Compound, Symmetry, Case, Method, Remark, Result
CaNi2Si2, I4/mmm, "monocrystalline, zero surface specularity, mean over crystallographic orientations", PBEsol + a Boltzmann size-effect model, not checked against measurements; its bulk resistivity comes from a calculation that missed its lab check, "295 K resistivity of a square nanowire, 5 nm × 5 nm cross-section 31.1 μΩ-cm; 295 K resistivity of a square nanowire, 10 nm × 10 nm cross-section 21.5 μΩ-cm; 295 K resistivity of a square nanowire, 20 nm × 20 nm cross-section 16.8 μΩ-cm; 295 K resistivity of a square nanowire, 50 nm × 50 nm cross-section 14.0 μΩ-cm"
C15 ZrMo2, Fd-3m, "averaged over orientations, single crystal with fully diffuse surfaces", PBEsol + a Boltzmann size-effect model, not checked against measurements; its bulk resistivity comes from a calculation that missed its lab check, "295 K resistivity of a square nanowire, 5 nm × 5 nm cross-section 34.8 μΩ-cm; 295 K resistivity of a square nanowire, 10 nm × 10 nm cross-section 23.5 μΩ-cm; 295 K resistivity of a square nanowire, 20 nm × 20 nm cross-section 17.8 μΩ-cm; 295 K resistivity of a square nanowire, 50 nm × 50 nm cross-section 14.5 μΩ-cm"
C54 TiGe2, -, "top-surface normal (011), J ∥ [100], single crystal, p = 0, cell setting a < b < c", r2SCAN + a Boltzmann size-effect model, not checked against measurements; its bulk resistivity comes from a calculation that missed its lab check, "295 K resistivity of a square nanowire, 5 nm × 5 nm cross-section 37.3 μΩ-cm; 295 K resistivity of a square nanowire, 10 nm × 10 nm cross-section 25.1 μΩ-cm; 295 K resistivity of a square nanowire, 20 nm × 20 nm cross-section 18.9 μΩ-cm"
Rh2Si, Pnma, "(100) top surface, current in that plane and perpendicular to [010], single crystal with fully diffuse surfaces", r2SCAN + a Boltzmann size-effect model, not checked against measurements; its bulk resistivity comes from a calculation that missed its lab check, "295 K resistivity of a square nanowire, 5 nm × 5 nm cross-section 60.1 μΩ-cm; 295 K resistivity of a square nanowire, 10 nm × 10 nm cross-section 50.7 μΩ-cm; 295 K resistivity of a square nanowire, 20 nm × 20 nm cross-section 46.3 μΩ-cm"
D022 Al3Ta, -, "TiAl3 prototype, tI8, grain-boundary-free, fully diffuse surfaces, orientationally averaged", r2SCAN with spin–orbit coupling + a Boltzmann size-effect model, not checked against measurements; its bulk resistivity comes from a calculation that missed its lab check, "295 K resistivity of a square nanowire, 5 nm × 5 nm cross-section 197 μΩ-cm; 295 K resistivity of a square nanowire, 10 nm × 10 nm cross-section 119 μΩ-cm; 295 K resistivity of a square nanowire, 20 nm × 20 nm cross-section 78.0 μΩ-cm; 295 K resistivity of a square nanowire, 50 nm × 50 nm cross-section 51.5 μΩ-cm"
LaPd2Si2, I4/mmm, "monocrystalline with (001) top facet, current flow along [100], zero surface specularity", r2SCAN + a Boltzmann size-effect model, not checked against measurements; its bulk resistivity comes from a calculation that missed its lab check, "295 K resistivity of a square nanowire, 5 nm × 5 nm cross-section 59.4 μΩ-cm; 295 K resistivity of a square nanowire, 10 nm × 10 nm cross-section 42.1 μΩ-cm; 295 K resistivity of a square nanowire, 20 nm × 20 nm cross-section 33.3 μΩ-cm"
Li2AgIn, F-43m, "averaged over orientations, single crystal with fully diffuse surfaces", r2SCAN + a Boltzmann size-effect model, not checked against measurements; its bulk resistivity comes from a calculation that missed its lab check, "295 K resistivity of a square nanowire, 5 nm × 5 nm cross-section 26.7 μΩ-cm; 295 K resistivity of a square nanowire, 10 nm × 10 nm cross-section 17.2 μΩ-cm; 295 K resistivity of a square nanowire, 20 nm × 20 nm cross-section 12.4 μΩ-cm; 295 K resistivity of a square nanowire, 50 nm × 50 nm cross-section 9.54 μΩ-cm"
B2 MgAg, -, "monocrystalline with (110) top facet, current flow along [001], zero surface specularity", r2SCAN + a Boltzmann size-effect model, not checked against measurements; its bulk resistivity comes from a calculation that missed its lab check, "295 K resistivity of a square nanowire, 5 nm × 5 nm cross-section 17.4 μΩ-cm; 295 K resistivity of a square nanowire, 10 nm × 10 nm cross-section 10.7 μΩ-cm; 295 K resistivity of a square nanowire, 20 nm × 20 nm cross-section 7.27 μΩ-cm"
LaCu2, P6/mmm, "monocrystalline with (11-20) top facet, current flow along [0001], zero surface specularity", r2SCAN + a Boltzmann size-effect model, not checked against measurements; its bulk resistivity comes from a calculation that missed its lab check, "295 K resistivity of a square nanowire, 5 nm × 5 nm cross-section 48.5 μΩ-cm; 295 K resistivity of a square nanowire, 10 nm × 10 nm cross-section 38.1 μΩ-cm; 295 K resistivity of a square nanowire, 20 nm × 20 nm cross-section 32.5 μΩ-cm"
Hf2Si, I4/mcm, "monocrystalline with (100) top facet, current flow along [001], zero surface specularity", r2SCAN + a Boltzmann size-effect model, not checked against measurements; its bulk resistivity comes from a calculation that missed its lab check, "295 K resistivity of a square nanowire, 5 nm × 5 nm cross-section 27.1 μΩ-cm; 295 K resistivity of a square nanowire, 10 nm × 10 nm cross-section 20.2 μΩ-cm; 295 K resistivity of a square nanowire, 20 nm × 20 nm cross-section 16.7 μΩ-cm"
CaRh2Ge2, I4/mmm, "monocrystalline, zero surface specularity, mean over crystallographic orientations", PBEsol + a Boltzmann size-effect model, not checked against measurements; its bulk resistivity comes from a calculation that missed its lab check, "295 K resistivity of a square nanowire, 5 nm × 5 nm cross-section 51.6 μΩ-cm; 295 K resistivity of a square nanowire, 10 nm × 10 nm cross-section 32.9 μΩ-cm; 295 K resistivity of a square nanowire, 20 nm × 20 nm cross-section 23.3 μΩ-cm; 295 K resistivity of a square nanowire, 50 nm × 50 nm cross-section 17.7 μΩ-cm"
Pt2Al3, P-3m1, "averaged over orientations, single crystal with fully diffuse surfaces", PBEsol + a Boltzmann size-effect model, not checked against measurements; its bulk resistivity comes from a calculation that missed its lab check, "295 K resistivity of a square nanowire, 5 nm × 5 nm cross-section 44.0 μΩ-cm; 295 K resistivity of a square nanowire, 10 nm × 10 nm cross-section 25.4 μΩ-cm; 295 K resistivity of a square nanowire, 20 nm × 20 nm cross-section 15.9 μΩ-cm; 295 K resistivity of a square nanowire, 50 nm × 50 nm cross-section 10.1 μΩ-cm"
rocksalt YS, Fm-3m, "monocrystalline, zero surface specularity, mean over crystallographic orientations", PBEsol + a Boltzmann size-effect model, not checked against measurements; its bulk resistivity comes from a calculation that missed its lab check, "295 K resistivity of a square nanowire, 5 nm × 5 nm cross-section 37.6 μΩ-cm; 295 K resistivity of a square nanowire, 10 nm × 10 nm cross-section 27.5 μΩ-cm; 295 K resistivity of a square nanowire, 20 nm × 20 nm cross-section 22.6 μΩ-cm; 295 K resistivity of a square nanowire, 50 nm × 50 nm cross-section 20.0 μΩ-cm"
D022 Al3V, I4/mmm, "single-crystalline D0_22 phase, (001) top surface, in-plane current with I ⟂ [100], specularity parameter p = 0 at all surfaces", r2SCAN + a Boltzmann size-effect model, not checked against measurements; its bulk resistivity comes from a calculation that missed its lab check, "295 K resistivity of a square nanowire, 5 nm × 5 nm cross-section 293 μΩ-cm; 295 K resistivity of a square nanowire, 10 nm × 10 nm cross-section 173 μΩ-cm; 295 K resistivity of a square nanowire, 20 nm × 20 nm cross-section 110 μΩ-cm"
Ni2Si, Pnma, "(101) top surface, current along [010], single crystal with fully diffuse surfaces", r2SCAN + a Boltzmann size-effect model, not checked against measurements; its bulk resistivity comes from a calculation that missed its lab check, "295 K resistivity of a square nanowire, 5 nm × 5 nm cross-section 39.2 μΩ-cm; 295 K resistivity of a square nanowire, 10 nm × 10 nm cross-section 27.8 μΩ-cm; 295 K resistivity of a square nanowire, 20 nm × 20 nm cross-section 22.0 μΩ-cm"
CsCl-type MgRh, Pm-3m, "(110) top surface, current along [001], single crystal with fully diffuse surfaces", r2SCAN + a Boltzmann size-effect model, not checked against measurements; its bulk resistivity comes from a calculation that missed its lab check, "295 K resistivity of a square nanowire, 5 nm × 5 nm cross-section 16.7 μΩ-cm; 295 K resistivity of a square nanowire, 10 nm × 10 nm cross-section 10.5 μΩ-cm; 295 K resistivity of a square nanowire, 20 nm × 20 nm cross-section 7.26 μΩ-cm"